Calculated properties

[PET-OMat-S (machine-learned potential)] V₂MnCoAs₂ (No. 160), biaxial ε_∥ = -4.5%, (11-20) plane: softest optical mode frequency at q = 0 (negative if unstable) = 124.4 cm-1